Calculated properties

We ran PBE on TaW (Cmmm) (-2.25% uniaxial strain along [001]) and found that its electronic DOS in a window of about ±0.2 eV centered on the Fermi energy is 0.724 states/eV per atom, its average Fermi velocity is 6.546 10⁵ m/s, its E_strained − E_unstrained is 5.893 meV per atom and its uniaxial stress (+ tensile, − compressive) is -5.126 GPa. When Nb6CdIn (Pm-3) is calculated with PBE, the electronic DOS in a window of about ±0.2 eV centered on the Fermi energy is 1.503 states/eV per atom. We ran PBE on CuAu-I-type MnPd (remark: not the ground state) and found that its electronic DOS in a window of about ±0.2 eV centered on the Fermi energy is 0.384 states/eV per atom, its average Fermi velocity is 6.309 10⁵ m/s, its DOS spin polarization near E_F is -34.20 % and its largest single-site spin moment (m_max) is 3.936 μB. In the lab, MnPd (CuAuI type, P4/mmm) shows an ordered moment of 4.4 μB (for Mn, 298 K, neutron diffraction). We ran SCAN on face-centered cubic Ta and found that its electronic DOS in a window of about ±0.2 eV centered on the Fermi energy is 1.125 states/eV per atom and its average Fermi velocity is 6.048 10⁵ m/s. When GeBiSbTe4 (R3m) (+1% biaxial strain in the (0001) plane) is calculated with LDA (remark: doubtful), the electronic DOS in a window of about ±0.2 eV centered on the Fermi energy is 0.215 states/eV per atom. When CoCu (P-6m2) (-0.8% biaxial strain in the (11-20) plane) is calculated with PBEsol, the electronic DOS in a window of about ±0.2 eV centered on the Fermi energy is 1.061 states/eV per atom, the average Fermi velocity is 3.082 10⁵ m/s, the DOS spin polarization near E_F is -67.61 %, the largest single-site spin moment (m_max) is 1.599 μB, the E_strained − E_unstrained is 1.439 meV per atom and the mean in-plane normal stress in the tension-positive convention is -2.342 GPa. When ReRu2Si (Fm-3m) (on the lattice of CrRu2Si) is calculated with PBE, the electronic DOS in a window of about ±0.2 eV centered on the Fermi energy is 1.296 states/eV per atom, the average Fermi velocity is 2.547 10⁵ m/s, the DOS spin polarization near E_F is 23.52 % and the largest single-site spin moment (m_max) is 0.400 μB. We ran r2SCAN on NbCrSe2 (P-6m2) (remark: not the ground state) and found that its electronic DOS in a window of about ±0.2 eV centered on the Fermi energy is 0.344 states/eV per atom, its average Fermi velocity is 3.650 10⁵ m/s, its DOS spin polarization near E_F is 38.39 % and its largest single-site spin moment (m_max) is 3.858 μB. When Ti3MoSi4 (Pm) is calculated with r2SCAN, the electronic DOS in a window of about ±0.2 eV centered on the Fermi energy is 0.544 states/eV per atom. We ran PBEsol on Hf5Co4Ni (P4/mmm) (+3% biaxial strain in the (001) plane, other dimensions held) and found that its electronic DOS in a window of about ±0.2 eV centered on the Fermi energy is 1.058 states/eV per atom, its DOS spin polarization near E_F is -14.97 %, its largest single-site spin moment (m_max) is 0.837 μB and its mean in-plane normal stress in the tension-positive convention is 9.998 GPa. We ran revTPSS on 1T-PdTe2 and found that its electronic DOS in a window of about ±0.2 eV centered on the Fermi energy is 0.472 states/eV per atom and its average Fermi velocity is 6.560 10⁵ m/s. We ran r2SCAN on KYCuO3 (Imm2) (on the lattice of KScCuO3) and found that its electronic DOS in a window of about ±0.2 eV centered on the Fermi energy is 0.134 states/eV per atom.